optB88-vdW//rev-vdW-DF2 run on decomposition of MoN(PF3)* to Mo(PF3)* + N* on the Mo/N-terminated (001) surface of β-Mo2N (remark: this method puts whole depositions too far uphill; a ligand is bound by another atom than usual) finished: reaction energy E_rxn, non-interacting separate adsorbates = 0.10 eV
RPBE//r²SCAN+rVV10 run on OH-covered bixbyite In2O3(111), bridging OH site density 3.4 per nm², reaction O-H* + Ga(NMe2)3 → O-Ga(NMe2)2* + HNMe2 (first ligand exchange), A = 1.78 nm² per surface cell (remark: not checked against measurements; the path is probably at a poor site) finished: reaction energy after desorption of the gaseous product, relative to the separated reactants = -0.59 eV, pre-desorption reaction energy, from separated reactants to adsorbed products = -0.33 eV